First-principles data

TaNiSi (F-43m), at 5 GPa by HSE12s (remark: without LO-TO splitting) -> top zone-centre optical mode 328 1/cm
Fe2Ni (Fd-3m) by PBEsol (remark: without LO-TO splitting) -> top zone-centre optical mode 419 1/cm
Sc3Te2Se (P-3m1), -4.5% uniaxial strain along [0001] by PBEsol (remark: without LO-TO splitting) -> top zone-centre optical mode 244 1/cm
L12 Pt3In (Pm-3m), +3.6% uniaxial strain along [001], other dimensions held by PET-OMat-S (machine-learned potential) (remark: without LO-TO splitting) -> top zone-centre optical mode 160 1/cm
InGaB2N4 (Amm2), +3.6% uniaxial strain along [010], other dimensions held by r2SCAN (remark: without LO-TO splitting) -> top zone-centre optical mode 921 1/cm
MgGeN2 (magnesium germanium nitride) (R-3m), -0.5% uniaxial strain along [11-20] by PBEsol (remark: without LO-TO splitting) -> top zone-centre optical mode 674 1/cm
Ti2SiC (R3m) by PET-OMat-S (machine-learned potential) (remark: without LO-TO splitting) -> top zone-centre optical mode 631 1/cm
Pt3Ni2 (C2/m), on the lattice of Rh3Ni2 by r2SCAN (remark: without LO-TO splitting) -> top zone-centre optical mode 265 1/cm
Cd2Zn2Se3Te (Pm) by r2SCAN (remark: without LO-TO splitting) -> top zone-centre optical mode 206 1/cm
Hf2Pb (Cmcm), on the lattice of Ti2Pb by r2SCAN (remark: without LO-TO splitting) -> top zone-centre optical mode 205 1/cm
SnGe2S5Te (P1), on the lattice of Hf2SnS5Te by rVV10 (remark: without LO-TO splitting) -> top zone-centre optical mode 300 1/cm
Cu3Sn (P63/mmc), +2% biaxial strain in the (0001) plane by r2SCAN (remark: without LO-TO splitting) -> top zone-centre optical mode 226 1/cm
L12 CoPt3, +3% biaxial strain in the (001) plane by r2SCAN (remark: without LO-TO splitting) -> top zone-centre optical mode 192 1/cm
MgHg2Te3 (Imm2), at 4 GPa by r2SCAN (remark: without LO-TO splitting) -> top zone-centre optical mode 287 1/cm
In7N3Sb4 (R3) by PET-OMAD-S (machine-learned potential) (remark: without LO-TO splitting) -> top zone-centre optical mode 477 1/cm
Zn4SeSPo2 (I-4) by HSEsol (remark: without LO-TO splitting) -> top zone-centre optical mode 292 1/cm